Simulation summary

According to one-shot HSE06 on r2SCAN+rVV10 orbitals and geometries, an m-ZrO2 (111) slab in vacuum (P21/c, 5 cation layers) (double-sided HCl adsorption, 3 per side per 49 Å² cell) (remark: not checked against measurements; sensitive to the arrangement of H; the k-mesh can miss a band edge) has an electron affinity (from the bulk band edge, mean of both faces) of 4.48 eV.
According to r2SCAN+rVV10, a free-standing slab model of the anatase (I41/amd) TiO2 (100) surface containing 8 cation layers (2×1 surface unit cell, area 72 Å², NH3 adsorbed on both sides, 4 on each) (remark: not checked against measurements; sensitive to the arrangement of H; the k-mesh can miss a band edge) has an electron affinity (from the bulk band edge, mean of both faces) of 2.33 eV.
According to one-shot HSE06 on r2SCAN+rVV10 orbitals and geometries, a freestanding Hf0.5Zr0.5O2 membrane with (111) faces and 2 cation layers, derived from the polar oIII polymorph (Pca2_1) (polar axis along c, alternating Hf and Zr planes, 4 H2O adsorbed on each surface and 1 H⁺ transferred from the positive to the negative surface per 45 Å² cell) (remark: not checked against measurements; some molecules are loosely bound and turn easily; sensitive to the arrangement of H; the k-mesh can miss a band edge) has an electron affinity (from the bulk band edge, polarization's negative face) of 0.38 eV.
According to r2SCAN+rVV10, a free-standing 4-cation-layer (10-10) slab of hexagonal P-3m1 La2O3 (2×1 slab with HF adsorbed on both sides, 2 per 48 Å² on each, indexed to a 3.9 × 3.9 × 6.1 Å cell) (remark: not checked against measurements; sensitive to the arrangement of H; the k-mesh can miss a band edge) has an electron affinity (from the bulk band edge, mean of both faces) of 1.75 eV.